DFT results

* TiCo4Be3 (P4/mmm), (113) surface, no spin: r2SCAN work function 4.34 eV
* Al2GeTe (Pna21): HSE06 formation enthalpy -0.27 eV per atom